wurtzite GaN with Be on 4.17% of the cation sites and Sn on 4.17% of the cation sites, stress-free, one quasi-random Ga44Be2Sn2N48 cell, uniform polarization reversal through the layered hexagonal structure / r²SCAN+rVV10 / volume per cation site (at the transition state) 22.32 Å³ / c/a ratio (at the transition state) 1.445 / calculated band gap (at the transition state) 1.73 eV